Simulation summary

LaZn3Al [No. 107], (100) surface, 4.3 Å film by SevenNet-l3i5 (machine-learned potential) -> γ_surf 0.81 J m-2